First-principles data

Calculations on the MgZn$_{3}$S$_{3}$Se(11$\bar{2}$0) surface in R3m, no. 160 (9.9 Å thick) with DFT-PBE yield an E$_{vac}$ − E$_{VBM}$ of 5.90 eV.
With PBE0@PBE, we obtain for the rock-salt rubidium bromide(110) surface in Fm$\bar{3}$m, no. 225 (4.8 Å thick) an E$_{vac}$ − E$_{VBM}$ of 7.01 eV.
Calculations on the (100) surface of orthorhombic MgSiN2 in Pna21 (13.3 Å film) with DFT-PBE yield an E$_{vac}$ − E$_{VBM}$ of 4.79 eV.
In experiments on SiO2 (amorphous), the ionisation energy is 9.4 eV. Calculations on the alpha-cristobalite silicon(IV) oxide(001) surface in P4$_{1}$2$_{1}$2, no. 92 (12.4 Å thick) with DFT-PBE yield an E$_{vac}$ − E$_{VBM}$ of 8.09 eV.
With HSE06@PBE, we obtain for the Ge$_{7}$Si(001) surface in C2/m, no. 12 (8.0 Å film with H-terminated surfaces) an E$_{vac}$ − E$_{VBM}$ of 4.83 eV.
Calculations on the YInB$_{2}$N$_{4}$(010) surface in Cm, no. 8 (4.3 Å thick) with HSE06@PBE yield an E$_{vac}$ − E$_{VBM}$ of 4.92 eV.
Calculations on the Li$_{2}$PbGeS$_{4}$(100) surface in I$\bar{4}$2m, no. 121 (9.7 Å thick) with DFT-PBEsol yield an E$_{vac}$ − E$_{VBM}$ of 6.17 eV.
With DFT-PBEsol, we obtain for the Cd$_{2}$Zn$_{3}$S$_{4}$Se(11$\bar{2}$0) surface in R3m, no. 160 (7.9 Å thick) an E$_{vac}$ − E$_{VBM}$ of 5.95 eV.
With PBEsol+D3(BJ), we obtain for a freestanding sheet of Sn$_{2}$S$_{3}$Se in Cm, no. 8 (1-layer) (remark: doubtful) an E$_{vac}$ − E$_{VBM}$ of 6.25 eV.
Calculations on a sheet of Janus SnSSe in P3m1 (4 layers) with DFT (LDA) (remark: doubtful) yield an E$_{vac}$ − E$_{VBM}$ of 6.52 eV.
Calculations on a freestanding sheet of boron nitride in P$\bar{6}$m2, no. 187 (3 ML) with r2SCAN+rVV10 yield an E$_{vac}$ − E$_{VBM}$ of 6.01 eV.
When Nb2O5 (phase not stated) is measured, the ionisation energy is 7.79 eV. With DFT-PBEsol, we obtain for the (010) surface of Nb2O5 in Pmmn (6.4 Å film) an E$_{vac}$ − E$_{VBM}$ of 5.80 eV.